Calculated properties

With MACE-MPA-0 (machine-learned potential), we obtain for Sr2AuAsO6 in C2/m a bulk modulus of 95 GPa.
With PBEsol, we obtain for Mn2Pd5Si in Pbam (remark: not the ground state) a magnetic moment of 1.19 μB per atom.